First-principles data

Task: estimate the DFT-r2SCAN result for YScO3 (space group R-3) (at 300 K).
Answer: intragrain lattice thermal conductivity along a for a grain size of 100 nm 5.6 W/m·K, intragranular κ_lat along the b axis (grain size 100 nm) 5.6 W/m·K and c-axis κ_ph within one 100 nm crystallite 5.2 W/m·K

Q: What does DFT-r2SCAN give for hexagonal MoO3 (space group P6_3/m, no. 176) (at 300 K)?
A: The intragrain lattice thermal conductivity along a for a grain size of 100 nm is 0.98 W/m·K, the intragranular κ_lat along the b axis (grain size 100 nm) is 0.98 W/m·K and the c-axis κ_ph within one 100 nm crystallite is 6.8 W/m·K.

Task: estimate the DFT-r2SCAN result for BaSiO3 (space group C2/c) (at 600 K).
Answer: intragrain lattice thermal conductivity along a for a grain size of 100 nm 1.1 W/m·K, intragranular κ_lat along the b axis (grain size 100 nm) 1.1 W/m·K and c-axis κ_ph within one 100 nm crystallite 1.3 W/m·K

Task: estimate the DFT-r2SCAN result for AlTaO4 (space group I41/a) (at 600 K).
Answer: intragrain lattice thermal conductivity along a for a grain size of 100 nm 4.0 W/m·K, intragranular κ_lat along the b axis (grain size 100 nm) 4.0 W/m·K and c-axis κ_ph within one 100 nm crystallite 3.8 W/m·K

Task: estimate the r²SCAN+rVV10 result for monoclinic K2MgSn2S6 (space group C2/m, no. 12) (at 600 K).
Answer: intragrain lattice thermal conductivity along a for a grain size of 100 nm 1.3 W/m·K, intragranular κ_lat along the b axis (grain size 100 nm) 1.2 W/m·K and c-axis κ_ph within one 100 nm crystallite 0.66 W/m·K

Task: estimate the DFT-r2SCAN result for trigonal Cs2Al2Sb2O7 (space group P-3m1, no. 164) (at 300 K).
Answer: intragrain lattice thermal conductivity along a for a grain size of 100 nm 2.5 W/m·K, intragranular κ_lat along the b axis (grain size 100 nm) 2.5 W/m·K and c-axis κ_ph within one 100 nm crystallite 0.86 W/m·K

Q: What does r²SCAN+U give for YVF7 (space group P21/c) (at 300 K)?
A: The intragrain lattice thermal conductivity along a for a grain size of 100 nm is 1.8 W/m·K, the intragranular κ_lat along the b axis (grain size 100 nm) is 2.1 W/m·K and the c-axis κ_ph within one 100 nm crystallite is 2.0 W/m·K.

Q: What does DFT-r2SCAN give for orthorhombic LaBiAl2O6 (space group Imm2, no. 44) (at 300 K)?
A: The intragrain lattice thermal conductivity along a for a grain size of 100 nm is 3.8 W/m·K, the intragranular κ_lat along the b axis (grain size 100 nm) is 3.5 W/m·K and the c-axis κ_ph within one 100 nm crystallite is 3.4 W/m·K.

Task: estimate the DFT-r2SCAN result for orthorhombic Ba3NbF10 (space group Cmcm, no. 63) (at 300 K).
Answer: intragrain lattice thermal conductivity along a for a grain size of 100 nm 1.0 W/m·K, intragranular κ_lat along the b axis (grain size 100 nm) 0.91 W/m·K and c-axis κ_ph within one 100 nm crystallite 1.5 W/m·K

Q: What does DFT-r2SCAN give for AgCu2PS4 (space group I-42m) (at 300 K)?
A: The intragrain lattice thermal conductivity along a for a grain size of 100 nm is 0.96 W/m·K, the intragranular κ_lat along the b axis (grain size 100 nm) is 0.96 W/m·K and the c-axis κ_ph within one 100 nm crystallite is 0.74 W/m·K.

Q: What does r²SCAN+rVV10 give for monoclinic ordered WTe1.5Se0.5 (space group Pm, no. 6) (at 300 K) (remark: metallic, and in good metals electrons carry most of the heat; the lattice part leaves out scattering by electrons, so may be too high)?
A: The intragrain lattice thermal conductivity along a for a grain size of 100 nm is 7.9 W/m·K, the intragranular κ_lat along the b axis (grain size 100 nm) is 5.7 W/m·K and the c-axis κ_ph within one 100 nm crystallite is 0.35 W/m·K.

Q: What does DFT-r2SCAN give for trigonal BaBiAsO6 (space group P312, no. 149) (at 600 K)?
A: The intragrain lattice thermal conductivity along a for a grain size of 100 nm is 2.3 W/m·K, the intragranular κ_lat along the b axis (grain size 100 nm) is 2.3 W/m·K and the c-axis κ_ph within one 100 nm crystallite is 1.4 W/m·K.

Q: What does DFT-r2SCAN give for monoclinic YAsP4 (space group P2_1/m, no. 11) (at 600 K)?
A: The intragrain lattice thermal conductivity along a for a grain size of 100 nm is 2.1 W/m·K, the intragranular κ_lat along the b axis (grain size 100 nm) is 3.0 W/m·K and the c-axis κ_ph within one 100 nm crystallite is 2.9 W/m·K.

Task: estimate the DFT-r2SCAN result for rhombohedral Ba7Ti2Nb4O21 (space group R-3m, no. 166) (at 300 K).
Answer: intragrain lattice thermal conductivity along a for a grain size of 100 nm 2.8 W/m·K, intragranular κ_lat along the b axis (grain size 100 nm) 2.8 W/m·K and c-axis κ_ph within one 100 nm crystallite 1.8 W/m·K

Task: estimate the r²SCAN+rVV10 result for monoclinic LaAs2 (space group P2_1/c, no. 14) (at 600 K).
Answer: intragrain lattice thermal conductivity along a for a grain size of 100 nm 2.0 W/m·K, intragranular κ_lat along the b axis (grain size 100 nm) 1.5 W/m·K and c-axis κ_ph within one 100 nm crystallite 1.8 W/m·K

Q: What does r²SCAN+U give for orthorhombic Mn2(HPO3)F2 (space group Pnma, no. 62) (at 300 K)?
A: The intragrain lattice thermal conductivity along a for a grain size of 100 nm is 2.7 W/m·K, the intragranular κ_lat along the b axis (grain size 100 nm) is 2.9 W/m·K and the c-axis κ_ph within one 100 nm crystallite is 2.3 W/m·K.

Q: What does r²SCAN+U give for triclinic CuCo2(AsO4)2 (space group P-1, no. 2) (at 300 K)?
A: The intragrain lattice thermal conductivity along a for a grain size of 100 nm is 5.8 W/m·K, the intragranular κ_lat along the b axis (grain size 100 nm) is 5.1 W/m·K and the c-axis κ_ph within one 100 nm crystallite is 4.4 W/m·K.

Task: estimate the r²SCAN+U result for CaLaNiFeO6 (space group Pc) (at 600 K).
Answer: intragrain lattice thermal conductivity along a for a grain size of 100 nm 2.0 W/m·K, intragranular κ_lat along the b axis (grain size 100 nm) 1.8 W/m·K and c-axis κ_ph within one 100 nm crystallite 1.9 W/m·K

Q: What does r²SCAN+U give for rhombohedral Ca4NiO6 (space group R-3c, no. 167) (at 600 K)?
A: The intragrain lattice thermal conductivity along a for a grain size of 100 nm is 2.4 W/m·K, the intragranular κ_lat along the b axis (grain size 100 nm) is 2.4 W/m·K and the c-axis κ_ph within one 100 nm crystallite is 3.1 W/m·K.

Task: estimate the DFT-r2SCAN result for Y3MgAlS7 (space group P63) (at 600 K).
Answer: intragrain lattice thermal conductivity along a for a grain size of 100 nm 0.84 W/m·K, intragranular κ_lat along the b axis (grain size 100 nm) 0.84 W/m·K and c-axis κ_ph within one 100 nm crystallite 1.3 W/m·K

Q: What does DFT-r2SCAN give for monoclinic P2Te2O9 (space group Cc, no. 9) (at 600 K)?
A: The intragrain lattice thermal conductivity along a for a grain size of 100 nm is 1.6 W/m·K, the intragranular κ_lat along the b axis (grain size 100 nm) is 1.1 W/m·K and the c-axis κ_ph within one 100 nm crystallite is 1.1 W/m·K.

Task: estimate the DFT-r2SCAN result for rhombohedral Sr7CaPd2O12 (space group R32, no. 155) (at 300 K).
Answer: intragrain lattice thermal conductivity along a for a grain size of 100 nm 2.7 W/m·K, intragranular κ_lat along the b axis (grain size 100 nm) 2.7 W/m·K and c-axis κ_ph within one 100 nm crystallite 3.4 W/m·K

Q: What does DFT-r2SCAN give for orthorhombic AuCrSnSe3 (space group Cmcm, no. 63) (at 300 K) (remark: metallic, and in good metals electrons carry most of the heat; the lattice part leaves out scattering by electrons, so may be too high)?
A: The intragrain lattice thermal conductivity along a for a grain size of 100 nm is 1.9 W/m·K, the intragranular κ_lat along the b axis (grain size 100 nm) is 0.51 W/m·K and the c-axis κ_ph within one 100 nm crystallite is 1.5 W/m·K.

Task: estimate the r²SCAN+rVV10 result for tetragonal Ag4HfTe4 (space group I-42m, no. 121) (at 300 K).
Answer: intragrain lattice thermal conductivity along a for a grain size of 100 nm 0.57 W/m·K, intragranular κ_lat along the b axis (grain size 100 nm) 0.57 W/m·K and c-axis κ_ph within one 100 nm crystallite 0.36 W/m·K

Task: estimate the DFT-r2SCAN result for stillwellite-type PrGeBO5 (space group P3_1, no. 144) (at 600 K).
Answer: intragrain lattice thermal conductivity along a for a grain size of 100 nm 1.5 W/m·K, intragranular κ_lat along the b axis (grain size 100 nm) 1.5 W/m·K and c-axis κ_ph within one 100 nm crystallite 3.0 W/m·K

Task: estimate the r²SCAN+U result for monoclinic MnVF4 (space group P2_1/c, no. 14) (at 300 K).
Answer: intragrain lattice thermal conductivity along a for a grain size of 100 nm 5.6 W/m·K, intragranular κ_lat along the b axis (grain size 100 nm) 4.7 W/m·K and c-axis κ_ph within one 100 nm crystallite 6.0 W/m·K

Task: estimate the r²SCAN+U result for manganotapiolite (MnTa2O6) (at 300 K).
Answer: intragrain lattice thermal conductivity along a for a grain size of 100 nm 5.1 W/m·K, intragranular κ_lat along the b axis (grain size 100 nm) 5.1 W/m·K and c-axis κ_ph within one 100 nm crystallite 3.9 W/m·K

Task: estimate the r²SCAN+rVV10 result for monoclinic Bi2MnSe4 (space group C2/m, no. 12) (at 300 K).
Answer: intragrain lattice thermal conductivity along a for a grain size of 100 nm 0.78 W/m·K, intragranular κ_lat along the b axis (grain size 100 nm) 1.4 W/m·K and c-axis κ_ph within one 100 nm crystallite 0.48 W/m·K

Task: estimate the DFT-r2SCAN result for CuScS2 (space group C2/m) (at 600 K).
Answer: intragrain lattice thermal conductivity along a for a grain size of 100 nm 1.1 W/m·K, intragranular κ_lat along the b axis (grain size 100 nm) 1.6 W/m·K and c-axis κ_ph within one 100 nm crystallite 1.1 W/m·K

Task: estimate the r²SCAN+U result for monoclinic Ba2YFeO5 (space group P2_1/c, no. 14) (at 300 K).
Answer: intragrain lattice thermal conductivity along a for a grain size of 100 nm 1.5 W/m·K, intragranular κ_lat along the b axis (grain size 100 nm) 1.6 W/m·K and c-axis κ_ph within one 100 nm crystallite 1.3 W/m·K

Q: What does r²SCAN+U give for rhombohedral AuCrF6 (space group R-3, no. 148) (at 300 K)?
A: The intragrain lattice thermal conductivity along a for a grain size of 100 nm is 5.0 W/m·K, the intragranular κ_lat along the b axis (grain size 100 nm) is 5.0 W/m·K and the c-axis κ_ph within one 100 nm crystallite is 6.7 W/m·K.

Q: What does DFT-r2SCAN give for tetragonal Cu2MgO4 (space group I4_1/a, no. 88) (at 600 K)?
A: The intragrain lattice thermal conductivity along a for a grain size of 100 nm is 2.7 W/m·K, the intragranular κ_lat along the b axis (grain size 100 nm) is 2.7 W/m·K and the c-axis κ_ph within one 100 nm crystallite is 2.9 W/m·K.